We ran DFT-r2SCAN on Ru₂BeSi (#225) and found that its formation energy is -0.56 eV/atom.